Calculations on a freestanding sheet of Nb3WSe8 [Cm] (2 layers) with r2SCAN+D3(BJ) yield a work function φ of 5.62 eV.
Calculations on a freestanding sheet of Nb4GeSe8 [C2/m] (1 layer) with rVV10 yield a work function φ of 5.57 eV.
With DFT-r2SCAN, we obtain for the (10-10) facet of Rh2Pt7 [P-31m] (4.1 Å film) a work function φ of 5.07 eV.
With DFT-HSE06, we obtain for the (10-10) facet of AuBi [P6_3/mmc] (15.9 Å film) a work function φ of 3.98 eV.
Calculations on the (010) facet of NbMo5 [C2/m] (8.9 Å film) with DFT-HSE06 yield a work function φ of 4.60 eV.
Calculations on the (10-11) facet of Y2Pd4Sn [R-3m] (7.7 Å film) with WC yield a work function φ of 3.01 eV.
Calculations on the (110) facet of LaYNiCu [F-43m] (4.9 Å film) with DFT-PBEsol yield a work function φ of 2.74 eV.
Calculations on the (110) facet of Sc2NiAg [P4/mmm] (6.7 Å film) with BEEF-vdW yield a work function φ of 3.55 eV.
Calculations on a (001)-oriented film of TaV5W6 (about 13 Å thick ({110} on the underlying cubic axes), with Hf for the outermost V) with DFT-r2SCAN yield a work function φ of 4.88 eV.
With DFT (LDA), we obtain for the (100) surface of CaNiSiGe2 [I4mm] (8.4 Å film) a work function φ of 4.24 eV.
With DFT-HSE06, we obtain for the (100) facet of BaAg3Sn [I4mm] (5.0 Å film) a work function φ of 3.19 eV.
With DFT-r2SCAN, we obtain for Bi replacing Ta in a sheet of TaTe2 (1 in 12) a work function φ of 5.09 eV.
Calculations on As substituting for S in a sheet of Hf2TiS2Se4 (1 in 6) with DFT-r2SCAN (remark: doubtful) yield a work function φ of 5.99 eV.
With HSEsol, we obtain for a (110)-oriented film of MoPtPd (about 11 Å thick (on the ordered crystal's own axes), with Ag for the outermost Pd) a work function φ of 5.19 eV.
Calculations on the (10-10) facet of Ba2Ag3In6 [P-62m] (14.9 Å film) with DFT-PBEsol yield a work function φ of 3.09 eV.
Calculations on the (11-20) facet of W2RuNi2Si4 [P3m1] (5.9 Å film) with r2SCAN+rVV10 yield a work function φ of 4.72 eV.